Simulation summary

## ordered Ga₀.₅Al₀.₅As [Pna2₁, No. 33], carriers: holes
HSE06 with spin-orbit coupling where it matters, averaged at 300 K, over all directions results
direction-averaged hole mass from HSE06: 0.50 mₑ